Calculations on tetragonal V2Ni in No. 140 with r2SCAN yield a mass per unit volume of 7.01 g/cc, a decomposition energy (negative if stable) of 105 meV atom⁻¹, a cohesive energy E_c of 4.74 eV atom⁻¹ and a density of states at the Fermi level of 0.97 per eV per atom.
With PBEsol, we obtain for tetragonal CaNi2Si2 in No. 139 a mass per unit volume of 4.76 g/cc and a density of states at the Fermi level of 0.56 per eV per atom.